First-principles data

YCuP, (11-20) film, about 8 Å thick (on the ordered crystal's own axes), with Ag for the outermost Cu by HISS => mean density of states in a window of roughly ±0.2 eV centred on E_F 0.372 states/eV per atom
orthorhombic WCrB(001) surface (space group Pnma, orthorhombic), 10.6 Å film by DFT-HSE06 => mean density of states in a window of roughly ±0.2 eV centred on E_F 0.432 states/eV per atom